[r²SCAN+rVV10] bare α-Al2O3 (0001) substrate, surface O atom (bonded to 3 Al, and to C of the adsorbate; level with the adsorbate-free surface's top heavy atom) beside intact adsorbed C2H2, areal coverage of 0.73 per square nanometer: smallest bond length d(O–Al) = 1.88 Å, maximum O–Al bond length = 2.07 Å, r(O_surf–C_ads) = 1.46 Å